Computed values

compound & space group & functional & remark & energy of mixing from CuAlSeS and CuAlTeS in the P-4 structure [meV/atom] \\
\hline
Cu2Al2TeSeS2 & P1 & r2SCAN-L & doubtful: it includes the strain energy of another functional's geometry & 5.025 \\